Computed values

Task: estimate the PET-OMat-S (machine-learned potential) result for Nb2VW (Fm-3m).
Answer: aggregate compressional wave velocity VP 4.604 km s⁻¹, polycrystalline shear wave velocity 1.496 km s⁻¹ and elastic-constant Debye temperature TD 198.7 K

Q: What does r2SCAN give for palladium substituting for aluminum in NbRu2Al (Fm-3m) (substitution level 1/8)?
A: The energy of substitution is 3.21 eV.

Q: What does PBEsol give for NaZn2AlSeS3 (Cm)?
A: The mean clamped-ion dielectric constant is 5.361 and the long-wavelength index of refraction (isotropic average) is 2.315.

Task: estimate the r2SCAN result for phosphorus substituting for selenium (site 1 of 4) in ordered Hg0.2Zn0.8S0.2Se0.8 (R3m) (substitution level 1/12).
Answer: energy of substitution 1.89 eV

Q: What does r2SCAN give for Hf substituting for Zr in ZrInSeS (R3m) (1 in 7) (remark: doubtful: it includes the strain energy of another functional's geometry)?
A: The energy of substitution is -0.17 eV.

Task: estimate the r2SCAN result for a two-dimensional structure of VSCl (C2/m) (1L).
Answer: net magnetization 0.67 μB per atom

Task: estimate the PET-OMAD-S (machine-learned potential) result for Cu12AlAg3 (Immm).
Answer: bulk modulus K 141 GPa

Task: estimate the HSE06+D3(BJ) result for a neutral hydrogen vacancy defect (site 1 of 2) in ZnP2O4H4 (Pmma) (44 atoms per supercell).
Answer: computed widest DOS gap near the Fermi level EF 2.978 eV, computed energy gap between occupied and unoccupied states 2.978 eV, total magnetic moment per cell 1 μB and largest local spin magnetic moment μ_spin 0.269 μB